At the HSE06 level, neutral As_P (next to 4 Al) in ordered In0.125Al0.875P0.25As0.75 in Pm (32-atom cell) shows a calculated max. energy gap near EF of 2.062 eV and a calculated HOMO-LUMO energy gap ΔEHL of 2.062 eV.
At the HSEsol level, the (100) surface of AmOCl in P4/nmm (7.9 Å film) shows a VBM depth below vacuum of 5.55 eV.